Simulation summary

Crystal	Symmetry	Case	Method	Result
NiAl	-	(110) film, about 8 Å thick	revPBE	vacuum work function 4.62 eV
trigonal Cd₃Hg₃S₃TeSe₂	P31m	-	HSE	calculated energy band gap 0.61 eV